Calculated properties

At the r²SCAN+rVV10 level, a free-standing (100) film of 2 cation layers cut from non-polar orthorhombic (Pbcn) HfO2 (indexed on a 4.9 × 5.7 × 5.2 Å cell, bare) (remark: not checked against measurements; the film left that phase as it relaxed, and what it became depends on the search) shows a surface excess energy per unit area relative to the parent crystal, averaged over both sides of 1.620 J m-2, an energy difference E − E_m (m: bulk monoclinic P21/c phase) of 1622.1 meV per cation and an absolute electrostatic potential energy difference between the vacuum regions on either side of the slab of 0.00 eV. At the r²SCAN+rVV10 level, a free-standing (101) film of 2 cation layers cut from tetragonal (P42/nmc) Hf0.5Zr0.5O2 (indexed on a 3.6 × 3.6 × 5.2 Å cell, Hf and Zr in alternate planes, with 4 × (O replaced by 2 F) on each face per 45 Å² cell) (remark: not checked against measurements; the film left that phase as it relaxed, and what it became depends on the search; the phase may yet survive in DFT) shows a slab excess energy over the bulk crystal and isolated HF and H2O at 0 K, divided by the combined area of both faces of -1.244 J m-2, an excess energy over the bulk monoclinic (P21/c) polymorph and free HF and H2O molecules at 0 K of -780.5 meV per cation, a reaction energy ΔE_r of the pristine film with HF, releasing H2O, per O replaced by 2 F (negative if favourable) of -1.884 eV and an absolute electrostatic potential energy difference between the vacuum regions on either side of the slab of 0.00 eV. According to r²SCAN+rVV10, a free-standing (001) slab of polar orthorhombic (Pca21) ZrO2 with 6 cation layers (c as the polar axis, each termination takes up 3 H2O per cell of area 27 Å², terminations named for their as-cleaved polarity) (remark: not checked against measurements; the film left that phase as it relaxed, and what it became depends on the search) has a surface excess energy per unit area relative to the parent crystal and gaseous H2O at 0 K, averaged over both sides of -0.523 J m-2 and an energy with respect to the bulk monoclinic (P21/c) phase and isolated H2O at 0 K of -110.4 meV per cation.